Computed values

Formula  Space group  System  Method  Result
Mo  Im-3m  ordered alloy formed by replacing 1 out of every 16 Mo atoms with Cd, Mo15Cd cell in Pm-3m, no net charge  DFT-r2SCAN  average cell edge a reduced to the host unit cell 3.166 angstrom
Ru  P63/mmc  ordered alloy formed by replacing 1 out of every 16 Ru atoms with Pt, neutral Ru15Pt supercell, space group P-6m2  RPBE  average cell edge a reduced to the host unit cell 2.740 angstrom; average lattice constant ⟨c⟩ in terms of the host cell 4.328 angstrom